DFT results

HSEsol predicts that monoclinic AlInGaBAs4 in Pm, no. 6 has a m_e* of 0.21 mₑ.
BLYP predicts that monoclinic Pb5Se4Te in C2/m, no. 12 (remark: doubtful) has a m_e* of 0.15 mₑ.
HSE06+D3(BJ) gives rhombohedral YCdNS in R-3m, no. 166 a m_e* of 0.26 mₑ.
r2SCAN+D3(BJ) gives rhombohedral RaGa2Br6 in R3, no. 146 a m_e* of 1.30 mₑ.